Q: What does r²SCAN+rVV10 give for SrPd2(110) on InGaP2(112) [zincblende (110)] (remark: this method failed a lab check: work of separation)?
A: The work of separation is 1.92 J/m².

Q: What does r²SCAN+rVV10 give for Fm-3m LiBr(100) on Fd-3m Si(100), fit 2?
A: The work of separation is 0.368 J/m², the shortest distance across is 2.49 Å and the interface dipole is -1.04 eV.

Q: What does r²SCAN+rVV10 give for I41/amd HfSiO4(101) on P21/m HfSe3(001)?
A: The work of separation is 0.485 J/m², the shortest distance across is 2.99 Å and the interface dipole is 0.576 eV.

Task: estimate the r²SCAN+rVV10 result for TeO2(100) on MgF2(100), coincidence cell 2.
Answer: work of separation 0.177 J/m², shortest distance across 2.72 Å and interface dipole -0.0238 eV

Q: What does r²SCAN+rVV10 give for MgAg(110) on SiGe(110) (remark: this method failed a lab check: work of separation)?
A: The work of separation is 2.00 J/m².

Task: estimate the r²SCAN+rVV10 result for Na3OCl(100) on BaZnF4(010).
Answer: work of separation 0.882 J/m², shortest distance across 2.17 Å and interface dipole -1.29 eV

Q: What does r²SCAN+rVV10 give for LiF(100) on CaZn2P2(0001)?
A: The work of separation is 0.362 J/m², the shortest distance across is 2.32 Å and the interface dipole is -1.16 eV.

Q: What does r²SCAN+rVV10 give for NiTiO3(0001) on BaMg2Bi2(0001)?
A: The work of separation is 2.11 J/m², the shortest distance across is 2.10 Å and the interface dipole is -0.536 eV.